DFT results

We ran r²SCAN on Co1 Ga5 Sc1 (P4/mmm) and found that its average imaginary part of the interband relative permittivity (800–2500 nm) is 27.
When Fe3 Hf2 Ru1 (P6_3/mmc) is calculated with r²SCAN, the average imaginary part of the interband relative permittivity (800–2500 nm) is 44.
We ran r²SCAN on Bi1 In4 Sn4 (I4/mmm) and found that its average imaginary part of the interband relative permittivity (800–2500 nm) is 84.
When Lu5Si3B (P63/mcm) is calculated with r²SCAN, the average imaginary part of the interband relative permittivity (800–2500 nm) is 28.
When Y2FeIn (P4/mmm) is calculated with r²SCAN, the average imaginary part of the interband relative permittivity (800–2500 nm) is 21.
We ran r²SCAN on TaRu2Rh (P4/mmm) and found that its average imaginary part of the interband relative permittivity (800–2500 nm) is 41.
We ran r²SCAN on SrMgPt2Zn (I-4m2) and found that its average imaginary part of the interband relative permittivity (800–2500 nm) is 26.
When B1 Ga2 Ir2 Sr1 (P4/mmm) is calculated with r²SCAN, the average imaginary part of the interband relative permittivity (800–2500 nm) is 15.